DFT results

r²SCAN run on GaN (P6_3mc), wurtzite, (11-22)[11-2-3] shear, all other stress components relaxed finished: d_min(Ga–N) at peak stress (neighbor pairs of the unstrained lattice) = 1.93 Å, max. Ga-N interatomic distance at max. stress (zero-strain neighbor list) = 2.01 Å